Calculations on the (001) surface of NdBi15SbOSe10 (Pm) with r²SCAN yield a r2SCAN molecular adsorption energy of H2O of -0.21 eV.